Calculated properties

Calculations on WSb₂ in Pnnm with DFT (PBEsol) yield a volume of 22.6 Å³ per atom.